Computed values

r2SCAN run on Nb2Co3Ru3 (space group Pmmm) finished: largest sphere-integrated spin magnetic moment = 1.51 μ_B
r2SCAN run on Fe2Ir9Zn (space group P4/mmm) finished: largest sphere-integrated spin magnetic moment = 3.19 μ_B
r2SCAN+rVV10 run on AgHgBr4 (space group C2/m) finished: largest sphere-integrated spin magnetic moment = 0.26 μ_B
r2SCAN+rVV10 run on Tl2PbPuS4 (space group P2/m) finished: largest sphere-integrated spin magnetic moment = 4.12 μ_B
r2SCAN run on CuInTeO6 (space group P42nm) finished: largest sphere-integrated spin magnetic moment = 1.02 μ_B, min E(other magnetic orders) − min E(altermagnetic orders) = -48 meV per magnetic atom
r2SCAN run on manganese aluminum (space group P4/nmm) finished: largest sphere-integrated spin magnetic moment = 3.20 μ_B; vs observed: MnAl (τ, P4/mmm): ordered moment = 1.94 μB (for Mn)
r2SCAN run on Ba3Yb2O5Te (space group P4/mmm) finished: largest sphere-integrated spin magnetic moment = 0.91 μ_B
r2SCAN run on ScTi4Se8 (space group C2) finished: largest sphere-integrated spin magnetic moment = 0.78 μ_B
r2SCAN run on Mn2FeAl (space group Pmmm) finished: largest sphere-integrated spin magnetic moment = 3.38 μ_B
r2SCAN run on EuZn11 (space group I41/amd) finished: largest sphere-integrated spin magnetic moment = 6.81 μ_B
r2SCAN run on TlIrTeO6 (space group Imma) finished: largest sphere-integrated spin magnetic moment = 0.67 μ_B, mean spin splitting ⟨ΔE_s⟩ of the filled bands (topmost 1 eV) = 0.046 eV, avg. spin splitting (CBM to CBM + 1 eV) = 0.072 eV, min E(other magnetic orders) − min E(altermagnetic orders) = 0.4 meV per magnetic atom
r2SCAN+U+rVV10 run on TlSnVI6 (space group P312) finished: largest sphere-integrated spin magnetic moment = 2.55 μ_B
r2SCAN+U run on InU3O10 (space group P-1) finished: largest sphere-integrated spin magnetic moment = 0.86 μ_B
r2SCAN run on hexagonal Co2Ge (space group P63/mmc) finished: largest sphere-integrated spin magnetic moment = 1.57 μ_B, min E(other magnetic orders) − min E(altermagnetic orders) = -68 meV per magnetic atom
r2SCAN+U run on MnTaMoO6 (space group P42nm) finished: largest sphere-integrated spin magnetic moment = 4.08 μ_B, min E(other magnetic orders) − min E(altermagnetic orders) = -20 meV per magnetic atom
r2SCAN run on Rb3PdF6 (space group P21/c) finished: largest sphere-integrated spin magnetic moment = 0.61 μ_B, min E(other magnetic orders) − min E(altermagnetic orders) = -0.8 meV per magnetic atom
r2SCAN run on Tl2TcClF5 (space group I4mm) finished: largest sphere-integrated spin magnetic moment = 1.68 μ_B
r2SCAN+U run on Bi6FeNb3O18 (space group P1) finished: largest sphere-integrated spin magnetic moment = 3.88 μ_B
r2SCAN+U run on Mo2P4O15 (space group P21) finished: largest sphere-integrated spin magnetic moment = 0.43 μ_B, mean spin splitting ⟨ΔE_s⟩ of the filled bands (topmost 1 eV) = 0.002 eV, avg. spin splitting (CBM to CBM + 1 eV) = 0.004 eV, min E(other magnetic orders) − min E(altermagnetic orders) = -0.1 meV per magnetic atom
r2SCAN run on MgCo6SbAs3 (space group P-6m2) finished: largest sphere-integrated spin magnetic moment = 1.18 μ_B
r2SCAN run on Cr6AlSn (space group R-3) finished: largest sphere-integrated spin magnetic moment = 3.05 μ_B
r2SCAN+U run on KVF4 (space group Pna21) finished: largest sphere-integrated spin magnetic moment = 1.50 μ_B, mean spin splitting ⟨ΔE_s⟩ of the filled bands (topmost 1 eV) = 0.001 eV, avg. spin splitting (CBM to CBM + 1 eV) = 0.00 eV, min E(other magnetic orders) − min E(altermagnetic orders) = 0.0 meV per magnetic atom
r2SCAN run on TaCrRh6 (space group P4/mmm) finished: largest sphere-integrated spin magnetic moment = 2.75 μ_B
r2SCAN run on Cm2ReO5 (space group I4/m) finished: largest sphere-integrated spin magnetic moment = 6.40 μ_B, min E(other magnetic orders) − min E(altermagnetic orders) = -3.3 meV per magnetic atom